r²SCAN gives Sc2Ir2O7 [Fd-3m] a Fermi-level density of states of 0.23 per eV per atom.